r2SCAN run on (100) KCd2F5 surface [Immm], 7.0 Å thick film finished: E_vac − E_VBM = 7.38 eV
HSE06 run on perovskite KVF3, Ba_K, 1 in every 8 substituted (remark: not the ground state; doubtful: the moment doesn't fit the electron count, so bands are partly filled on this k-mesh) finished: calculated largest energy gap near the Fermi level = 2.773 eV, calculated gap between the highest occupied and lowest unoccupied levels = 0.000 eV, net μ_spin per cell = 24.75 μB, largest atomic spin magnetic moment = 2.445 μB
PBEsol run on SrMg9Ag2 [P6/mmm], In_Ag, 1 in every 12 substituted finished: density of electronic states g(E) within roughly 0.4 eV on either side of the Fermi level = 0.399 states/eV per atom
HSE12s run on YPt2Cu2 [I4/mmm] finished: density of electronic states g(E) within roughly 0.4 eV on either side of the Fermi level = 0.235 states/eV per atom
r2SCAN run on Se [Pm-3m], P_Se, 1 in every 32 substituted finished: a-axis lattice constant = 2.806 Å, mean dopant-site bond length (CN = 6) = 2.653 Å, ΔV/V (per-atom volumes) = -0.890 %
r2SCAN run on TaPd7 [C2/m], V_Pd^× (next to 12 Pd), supercell of 32 atoms finished: density of electronic states g(E) within roughly 0.4 eV on either side of the Fermi level = 0.567 states/eV per atom
r2SCAN+D4 run on Cd2Si2AsP3 [C2] finished: orientationally averaged effective hole mass (harmonic average) = 0.260 m_0
PBEsol run on ScInZnSe3 [P21/m] finished: E_form = -0.95 eV atom⁻¹
PET-OMat-S (machine-learned potential) run on (010) Mn2Pt6Ni surface [Fmmm], 11.3 Å thick film (remark: not the ground state) finished: surface formation energy = 1.62 J/m^2
r2SCAN run on BaAu2GeSn [P4/nmm], neutral Ba vacancy, 30-atom cell, from the pure elements finished: energy of formation = 3.94 eV
PBEsol run on YInSe2 [R3m] (remark: without LO-TO splitting) finished: ω_max(Γ) = 197 cm⁻¹
PBEsol run on Mg3RuO6 [R-3], Os substituting for Ru (site 2 of 2), 1 in 4 finished: density of electronic states g(E) within roughly 0.4 eV on either side of the Fermi level = 0.303 states/eV per atom, spin polarisation near the Fermi level = 59.73 %, net μ_spin per cell = 7.999 μB, largest atomic spin magnetic moment = 1.452 μB
HSE06 run on InPbClI2, ultrathin sheet finished: calculated largest energy gap near the Fermi level = 2.845 eV, calculated gap between the highest occupied and lowest unoccupied levels = 2.845 eV
AM05 run on Ag5Pd3 [C2/m] (remark: doubtful: it includes the strain energy of another functional's geometry) finished: mixing enthalpy (reference states: Ag and Pd, both in space group P63/mmc) = -61.15 meV atom⁻¹
HSE06 run on Li6TaNbO8 [Pm] finished: calculated E_gap = 7.13 eV
LDA run on Mg2GaAl2 [P2/m], (001) surface, 13.8 Å film finished: calculated E_gap = 0.00 eV
r2SCAN run on MgCdZn2O4 [I-4], V_Zn^× (site 1 of 2), supercell of 32 atoms finished: net μ_spin per cell = 2 μB, largest atomic spin magnetic moment = 0.428 μB
HSE06 run on Cd7ZnTe8 [P3m1] finished: calculated largest energy gap near the Fermi level = 1.530 eV, calculated gap between the highest occupied and lowest unoccupied levels = 1.530 eV
HSE06 run on ZnTe [Pmmn] (remark: doubtful: it includes the strain energy of another functional's geometry) finished: E_form = -0.52 eV atom⁻¹; vs experimental value: ZnTe (F-43m): formation enthalpy -0.609 eV/atom (298 K)
HSE06 run on (110) Ca3CuN2O surface [P4/mmm], 7.4 Å thick film (remark: doubtful: it includes the strain energy of another functional's geometry) finished: surface formation energy = 0.63 J/m^2
PBEsol run on Mg3Zn4O7 [Imm2], V_Zn^× (site 2 of 2), supercell of 28 atoms finished: net μ_spin per cell = 2 μB, largest atomic spin magnetic moment = 0.351 μB
r2SCAN run on Zr2Co12Si7 [P-6] finished: a-axis lattice constant = 8.968 Å, lattice parameter c = 7.113 Å
r2SCAN+SOC run on LaPdGa [P31m] finished: density of electronic states g(E) within roughly 0.4 eV on either side of the Fermi level = 0.585 states/eV per atom
HSEsol run on Ga2Al3P5 [R3m], (11-20) surface, 7.7 Å film finished: calculated direct band gap = 2.237 eV
MACE-MPA-0 (machine-learned potential) run on rock-salt CaO [Fm-3m], Si substituting for O, 1 in 16 finished: substitution energy = 9.91 eV
PET-MAD-S 1.6+D3(BJ) (machine-learned potential) run on Hg2Zn3S4Se [Cm] finished: lowest optical phonon frequency at Γ (imaginary shown as negative) = 23.83 cm⁻¹
HSE06 run on BaGaGe [P63/mmc], Sr_Ba (site 2 of 2), 1 in every 12 substituted finished: substitution energy = 0.14 eV
HSE06 run on Zr3In2Al [P4/mmm] finished: density of electronic states g(E) within roughly 0.2 eV on either side of the Fermi level = 0.507 states/eV per atom
r2SCAN run on Ti5Mo3 [Pmm2], Ta_Ti (site 1 of 4), 1 in every 20 substituted finished: a-axis lattice constant = 3.177 Å, lattice constant b = 6.361 Å, lattice parameter c = 6.476 Å, mean dopant-site bond length (CN = 14) = 2.989 Å, ΔV/V (per-atom volumes) = 0.064 %
HSE06 run on Zn4S3Te [I-42m] finished: atomic volume = 22.0 Å³ per atom
TM run on Mg5Zn2In [Fmmm], O_i^×, supercell of 32 atoms finished: density of electronic states g(E) within roughly 0.4 eV on either side of the Fermi level = 0.376 states/eV per atom
r2SCAN run on (100) Fe8Pt surface [I4/mmm], 4.3 Å thick film finished: total magnetic moment per atom = 2.69 μB per atom